First-principles data

- Cu2SiSe3 in Cc: r2SCAN+rVV10 B0 76 GPa